Simulation summary

Within DFT (PBEsol), the point defect Zn$_{\mathrm{Fe}}$ (site 3 of 4) in Pd$_{2}$Co$_{5}$Fe$_{7}$ (P4/mmm, No. 123) (with 7.14% zinc) is found to have a DOS within ~0.4 eV of E$_{F}$ of 0.795 states/eV per atom, a spin polarization around the Fermi energy of -59.45 %, a M$_{tot}$ per cell of 53.88 μ_B and a largest atomic spin magnetic moment of 2.888 μ_B.

Hf3ZrCo2 (Pmc21) was studied in DFT (PBEsol), where its lowest ω$_{opt}$(Γ) (< 0 if imaginary) equals 63.98 cm⁻¹.

Within DFT-LDA, a neutral B interstitial in Sc2HfIr2 (P-3m1) (45-atom cell) is found to have a DOS within ~0.4 eV of E$_{F}$ of 0.597 states/eV per atom.

A thin (110)-oriented layer of Mg$_{3}$CaSr$_{2}$ (~9 Å thick, indexed on the ordered crystal's axes, outermost Ca replaced by Na) was studied in HISS+SOC, where its calculated energy gap equals 0.00 eV.

Within HISS, the point defect Ni$_{\mathrm{Cu}}$ in CuAuSrSi$_{2}$ (I$\bar{4}$m2, No. 119) (sublattice concentration 1/5) is found to have a DOS within ~0.4 eV of E$_{F}$ of 0.281 states/eV per atom.

Within r²SCAN+rVV10+SOC, Hf3ZrTiN5 (R3m) is found to have a DOS within ~0.4 eV of E$_{F}$ of 0.320 states/eV per atom.

The point defect V$_{\mathrm{Bi}}$[0] in BiCa$_{2}$As (P4/mmm, No. 123) (supercell of 32 atoms) was studied in r2SCAN meta-GGA, where its DOS within ~0.4 eV of E$_{F}$ equals 0.414 states/eV per atom.

Within TM, the (100) surface of Cr2NiB2 (Immm) (10.6 Å film) is found to have an E$_{vac}$ − E$_{F}$ of 4.65 eV.

Within r²SCAN+D3(BJ)-ATM, a neutral Sb vacancy in In4P3Sb (Pmm2) (32-atom cell, from the pure elements) is found to have a defect formation enthalpy ΔH$_{f}$ of 2.05 eV.

TaWV2S8 (Pmm2) was studied in HSE12s, where its largest atomic spin magnetic moment equals 1.666 μ_B.

Within DFT (PBEsol), the (100) surface of Y2InSn2 (P4/mbm) (7.7 Å film) (remark: doubtful) is found to have a DOS within ~0.2 eV of E$_{F}$ of 0.525 states/eV per atom.

PtRh$_{2}$Ir (P4/mmm, No. 123) was studied in HSEsol+SOC, where its calculated energy gap equals 0.00 eV.

A 2D sheet of Re$_{2}$SSe$_{2}$Te (P$\bar{1}$, No. 2) (thickness of 2 layers) was studied in HSE06+D3, where its mean nearest-neighbour distance equals 2.429 angstrom, its z$_{max}$ − z$_{min}$ of the atomic positions equals 9.965 angstrom and its average interlayer spacing equals 6.561 angstrom.

Within r2SCAN meta-GGA, Cd$_{3}$MgS$_{2}$Te$_{2}$ (Cm, No. 8) is found to have an incompressibility of 48 GPa.

Within SevenNet-0 (machine-learned potential), the point defect Bi$_{\mathrm{As}}$ in Pt$_{3}$La$_{2}$As (Fmmm, No. 69) (sublattice concentration 1/6) is found to have an energy of substitution of 1.35 eV.

Within DFT (PBEsol), the point defect V$_{\mathrm{Si}}$[0] (site 3 of 3) in Sn$_{2}$GeSi (Cm, No. 8) (pure-element reservoirs, 24-atom supercell) is found to have a defect formation enthalpy ΔH$_{f}$ of 1.45 eV.